PBEsol run on hexagonal vanadium monoselenide (VSe) (P63/mmc, No. 194), +1% uniaxial strain along [0001] (remark: not the ground state) finished: net magnetic moment μ = 1.01 μ_B/atom
LDA run on monoclinic Hg2Mn2S3Te (Pm, No. 6) finished: net magnetic moment μ = 0.05 μ_B/atom
HSE06 run on tetragonal Mn2PtGe (P4/mmm, No. 123), -1.2% uniaxial strain along [100] finished: net magnetic moment μ = 2.14 μ_B/atom
PBEsol run on tetragonal HfAl2Mn3 (P4/mmm, No. 123), +3.6% shear strain between [100] and [001] finished: net magnetic moment μ = 0.78 μ_B/atom
PBEsol run on tetragonal Fe4Ir (I4/m, No. 87), +3% uniaxial strain along [110] finished: net magnetic moment μ = 2.05 μ_B/atom
PBEsol run on trigonal ZrMn2O6 (P-31m, No. 162) (remark: not the ground state) finished: net magnetic moment μ = 0.67 μ_B/atom
LDA run on hexagonal Mn2Ge (P63/mmc, No. 194) finished: net magnetic moment μ = 1.70 μ_B/atom
r2SCAN+rVV10 run on tetragonal CrCu3As2 (P-4m2, No. 115) finished: net magnetic moment μ = 0.40 μ_B/atom
HSE12s run on cubic NbMnRuIr (F-43m, No. 216), +1% biaxial strain in the (111) plane, other dimensions held finished: net magnetic moment μ = 1.24 μ_B/atom
HSE06 run on Mg2ZnCu2O5 (Imm2), on the lattice of Mg2ZnCd2O5 finished: net magnetic moment μ = 0.20 μ_B/atom
HSE06 run on tetragonal Cr3WSb8 (P422, No. 89), -3.6% biaxial strain in the (110) plane, other dimensions held finished: net magnetic moment μ = 0.84 μ_B/atom
LDA run on monoclinic CuSiS3 (C2/m, No. 12) finished: net magnetic moment μ = 0.00 μ_B/atom